Computed values

In and Mn on each other's sites in AgMn2InTe4 [I-42m] (charge: 0) was studied in r2SCAN+rVV10, where its energy to exchange two nearby atoms equals 0.26 eV.

Within HSE, the (100) surface plane of Sr2Co(PO4)2 [P2_1/c] (outermost layer SrO, subsurface O, from the bulk band edges) is found to have an electron affinity of 1.20 eV.

A zirconium-site vacancy (V_Zr) in Sr4Zr3TiO12 [P-1] (Wyck. 1b, frac. coords. 0 0 0.5) was studied in HSE, where its transition level above valence band (0/-4) equals 1.44 eV and its transition level below conduction band (0/-4) equals 2.79 eV.

Within r2SCAN with HSE06 band edges, the yttrium self-interstitial (Y_i) in Y2(CN2)3 (yttrium cyanamide) [R-3c] is found to have a transition level above valence band (+3/+1) of 2.89 eV, a transition level below conduction band (+3/+1) of 2.34 eV, a transition level above valence band (+1/-1) of 3.96 eV, a transition level below conduction band (+1/-1) of 1.27 eV, a transition level above valence band (-1/-3) of 4.55 eV and a transition level below conduction band (-1/-3) of 0.68 eV.

Within r2SCAN with HSE06 band edges, Se on Sb's site in NbFeSb [F-43m] (in the growth that favours it most) is found to have a formation energy with Fermi level in mid gap of 1.28 eV.

Within r2SCAN with HSE06 band edges, a substitutional lithium impurity at the gallium site (Li_Ga) in zincblende gallium monoarsenide [F-43m] (growth conditions giving the lowest defect formation energy) (remark: further charges may be stable) is found to have a formation energy with Fermi level at valence band top (charge 0) of 2.20 eV, a formation energy with Fermi level at valence band top (charge -1) of 2.23 eV and a formation energy with Fermi level at valence band top (charge -2) of 2.35 eV.

The (201) surface of In3Se2S2 [C2/m] (ending in half a plane of In over Se) was studied in r2SCAN+rVV10, where its tensile surface stress averaged over directions equals 1.0 N/m.

Within DD-RSH-CAM, O vacancy in Ag3BO3 [R-3c] (remark: further charges may be stable) is found to have a transition level above valence band (+2/+1) of 1.61 eV, a transition level below conduction band (+2/+1) of 1.32 eV, a transition level above valence band (+1/0) of 1.76 eV and a transition level below conduction band (+1/0) of 1.17 eV.

Within r2SCAN with HSE06 band edges, a substitutional lithium impurity at the strontium site (Li_Sr) in SrZr(PO4)2 [P-1] (remark: further charges may be stable) is found to have an emission width at 300 K (electron capture at charge 0) of 0.86 eV.

The (10-10) surface plane of HP-bismuth trioxide (outermost layer O, subsurface O and BiO, from the bulk band edges) was studied in HSE, where its electron affinity equals 2.93 eV.

Within r²SCAN, LiYbAlF6 [P-31c] is found to have an energy above hull of 0.0 meV/atom, a cohesive energy of 5.17 eV/atom, a density of 4.96 g/cm³ and a formation energy with spin-orbit coupling of -3.766 eV/atom.

Within r²SCAN, the (001) surface of Sr2FeReO6 [I4/m] (ending in half a plane of Sr2O2 over FeReO4) is found to have a tensile surface stress averaged over directions of 0.7 N/m.

Within r²SCAN, the (10-11) surface plane of Ba3MgPtO6 [R-3c] (outermost layer O, subsurface BaMg, from the bulk band edges) is found to have an ionization energy of 3.72 eV.

The (10-1) surface of HfSe2S [P21/m] (ending in S over 2 Se, from the bulk band edges) was studied in HSE, where its electron affinity equals 4.63 eV.

A neutral oxygen-site vacancy (V_O) in CaAl2O4 (calcium monoaluminate) [P6_3] (Wyckoff 6c, x = 0.12, y = 0.38, z = 0.51, oxygen-rich) was studied in r²SCAN, where its unrelaxed formation energy equals 6.87 eV and its change of net moment equals 0.0 μB.

A substitutional phosphorus impurity at the silicon site (P_Si) in 3C-carborundum was studied in HSE (remark: shallow levels aren't counted), where its only stable charge equals 1 e.

Within r2SCAN+rVV10 with HSE06 band edges, a substitutional sulfur impurity at the chlorine site (S_Cl) in CdCON2H4Cl2 [P-1] (2i position, fractional coordinates 0.19, 0.69, 0.99) is found to have a transition level above valence band (+1/0) of 0.53 eV, a transition level below conduction band (+1/0) of 4.73 eV, a transition level above valence band (0/-1) of 1.66 eV and a transition level below conduction band (0/-1) of 3.60 eV.

Within r2SCAN with HSE06 band edges, an indium-site vacancy (V_In) in In2Ge2O7 (indium digermanate) [Fd-3m] is found to have a unpaired electrons (charge +3) of 0.00, a unpaired electrons (charge +2) of 1, a unpaired electrons (charge +1) of 0.00, a unpaired electrons (charge -2) of 1 and a unpaired electrons (charge -3) of 0.00.

The (001) surface plane of beta-copper(II) orthovanadate (outermost layer O (out of VO), subsurface O, V (out of VO) and Cu) was studied in r²SCAN, where its moment within spheres of topmost atoms (Cu) equals 0.62 μB.

Within HSE, a substitutional praseodymium impurity at the magnesium site (Pr_Mg) in MgCoBO4 [Pnma] (remark: 4f levels left out) is found to have a transition level above valence band (+1/0) of 3.24 eV and a transition level below conduction band (+1/0) of 1.16 eV.

Within r²SCAN, the (111) surface plane of Heusler LuNi2Sn (outermost layer half a plane of Lu, subsurface Ni) is found to have a surface energy of 1.60 J/m2.

Within r²SCAN, the (001) surface plane of IrIn2 [Fddd] (outermost layer half a plane of In, subsurface In) is found to have a surface energy of 0.94 J/m2.

An iridium-on-gallium antisite defect (Ir_Ga) in BiGaIr2S6 [P2_1/m] (growth conditions giving the lowest defect formation energy) was studied in r2SCAN with HSE06 band edges (remark: further charges may be stable), where its formation energy with Fermi level in mid gap equals 1.87 eV.

Within DD-RSH-CAM, a substitutional lithium impurity at the magnesium site (Li_Mg) in MgCN2 (magnesium carbodiimide) [P6_3/mmc] (remark: further charges may be stable) is found to have a transition level above valence band (0/-1) of 1.20 eV and a transition level below conduction band (0/-1) of 5.41 eV.